## 4H-SnS2 (space group P63mc), sheet, 3 layers
optB86b-vdW results
energy of cleavage: 0.3 J m⁻²

## HfSTe (space group P3m1), ultrathin sheet, 1L
PBE+D3(BJ) results
energy of cleavage: 0.4 J m⁻²

## WMoS2Se2 (space group Cm), sheet, 2 layers
PBE+D3(BJ) results
energy of cleavage: 0.6 J m⁻²

## C (space group Fmmm), ultrathin sheet, number of layers: 4
LDA results
remark: doubtful: it includes the strain energy of another functional's geometry
energy of cleavage: 0.1 J m⁻²

## SnPtS2Se2 (space group Pm), sheet, 2 layers
rev-vdW-DF2 results
energy of cleavage: 0.4 J m⁻²

## hexagonal H₂CdO₂, ultrathin sheet, 1L
r²SCAN+D3(BJ) results
energy of cleavage: 0.6 J m⁻²

## Ta₂PdS₄Se₂ (space group C2/m), ultrathin sheet, 1L
PBE+D3(BJ) results
energy of cleavage: 0.5 J m⁻²

## Sn₃Se₅S (space group R3), ultrathin sheet, number of layers: 2
PBE+D3(BJ) results
energy of cleavage: 0.4 J m⁻²

## hexagonal GaTe (space group P6₃/mmc), ultrathin sheet, number of layers: 4
PBE+D3(BJ) results
energy of cleavage: 0.3 J m⁻²

## HfVSe4 (space group P2/m), sheet, 1 layer
PBE+D3(BJ) results
energy of cleavage: 0.5 J m⁻²

## 1T-PtSe₂ (space group P-3m1), ultrathin sheet, number of layers: 3
LDA (VWN) results
remark: doubtful: it includes the strain energy of another functional's geometry
energy of cleavage: 0.5 J m⁻²

## NiPbI₄ (space group C2/m), ultrathin sheet, 1L
LDA results
energy of cleavage: 0.1 J m⁻²